formula & system & theory & remark & result \\
\hline
Ru(CH2CHCHCH2)(CO)3(ads) → Ru(CO)3(ads) + CH2CHCHCH2(ads) on O-covered Ru(0001), initial O coverage 10.1 atoms nm⁻² & 1.59 nm² cell & optB88-vdW//rev-vdW-DF2 & the same calculation in rev-vdW-DF2 missed its lab check on clean surfaces' barriers; a ligand is bound by another atom than usual; the barrier may be too high, as the path starts above the reactants' lowest state; only an estimate, as no saddle converged & reaction barrier measured from the adsorbed reactant 0.46 eV \\
Ir(111) (clean surface) & ordered monolayer of the carboxylic acid C13H23F3O2 (R-COOH → RCOO* + ½ H2, R = 12,12,12-trifluorododecyl), 4.49 molecules per nm², 2 per cell & optB88-vdW on rev-vdW-DF2 geometries & this kind of calculation missed its lab check; such changes were mostly too negative; noisy by about 0.05 eV & work-function modification Δϕ due to the coating -0.13 eV \\
amorphous In-Ga-Zn oxide (In:Ga:Zn = 2:1:1) & O atom (neighbours Zn at 1.91 Å (which has 4 O), Zn at 1.98 Å (4 O), In at 2.20 Å (5 O), In at 2.39 Å (6 O); 2.67 Å from the defect) at an O vacancy (charge +2; the missing O was bonded to 3 In and 1 Zn; nearest metals In at 2.2 Å, In at 2.6 Å, Zn at 2.7 Å, In at 2.7 Å and In at 3.3 Å), 1 eV broadening, energy scale calibrated to ZnO's measured peak & r2SCAN with half a core hole & such values missed their lab check; a learned potential made the glass; includes a lasting rearrangement of the glass & O K-edge absorption onset at a cross section of 0.25 Mb 531.46 eV; O K-edge XAS intensity-weighted average energy (IWAE, 528–548 eV) 538.49 eV; O K-edge XANES peak energy (peak 1 of 4) 534.4 eV; hν at the 2nd of 4 O K-edge absorption maxima 539.0 eV; position of the 3rd of 4 oxygen K-edge X-ray absorption peaks 544.3 eV; energy position of peak 4 of 4 in the O K-edge X-ray absorption near-edge structure 546.2 eV \\
zincblende boron nitride & C-H pair (C(N)–H(i)), charge -1, spin 1/2, about Cs symmetry, nucleus: N with 4 B at 1.55 to 1.57 Å, 2.54 Å from the atom with the most spin & HSE06 & this charge is never the stable one & isotropic part of the nitrogen-14 hyperfine tensor 9.31 MHz; ¹⁴N anisotropic hyperfine constant b (A∥ = a + 2b) 0.60 MHz; ¹⁴N nuclear quadrupole coupling constant -0.14 MHz; η_Q 0.44; net spin within the atom's Voronoi cell 0.016 electrons; s-projected spin magnetization within the atom's PAW sphere 0.003 electrons \\
amorphous In-Ga-Zn-O (In:Ga:Zn = 2:1:3) & Ga atom (bonded to 4 O at 1.82 to 1.89 Å), defect-free, quenched sample 4 & r2SCAN & such values missed their lab check; a learned potential made the glass & ⁷¹Ga QCC (C_Q) 18.2 MHz; asymmetry parameter η of the electric field gradient tensor 0.88 \\
Fd-3m diamond doped to a level of 5.5×10²¹/cm³ by replacing 3.12% of its C with Sn & periodic array of neutral dopants, at the undoped r2SCAN lattice, no spin-orbit coupling & TASK on r2SCAN geometries & not checked against measurements & doped-to-undoped conduction band velocity ratio at the filling level for one electron per dopant, corrected for supercell band folding 0.93; conduction-band spectral weight after unfolding, at the energy one electron per impurity atom would reach 78 %; relative Sn weight in conduction-band states at the one-electron-per-dopant filling level 7.2 %; site-projected conduction-band weight (replaced atom, before doping, at the level reached with one electron per dopant) 3.1 % \\
hydrolytic Zr–N bond cleavage with H3O⁺ in acidic aqueous solution (oxidised zirconium nitride surface modelled as a Zr(OH)3-NHZr(OH)3 cluster) & 3 further explicit waters, etchant at 1 mol/L, hydrolysis & ωB97M-V/C-PCM//B3LYP-D4 & this method missed its lab check; the metal has fewer neighbors than in many solids, so may react far more easily than its film; the metal may hold too few waters; ωB97M-V's barriers on metals are below measured ones; forms with a further bridge, which can be much lower, were left out & common logarithm of the transition-state theory (TST) rate per bond per second in 1 molar etchant at 25 °C 1.9 \\
amorphous In-Ga oxide (In:Ga = 2:1) & Ga atom (bonded to 4 O; 3.32 Å from the defect) at an O vacancy holding one H (charge +1; as H on metal; the missing O was bonded to 2 In and 2 Ga; nearest metals In at 1.9 Å, Ga at 2.0 Å, In at 2.1 Å, Ga at 2.9 Å and Ga at 3.6 Å) & r2SCAN & not checked against measurements; a learned potential made the glass; includes a lasting rearrangement of the glass; without the cell's charged background, about 0.2 eV higher per unit of positive charge; with the core hole its sign may differ & Ga 1s BE shift (initial state only) vs. mean Ga BE of the defect-free film 0.00 eV; Ga 1s BE shift (initial state only, same atom, defective minus pristine) -0.10 eV \\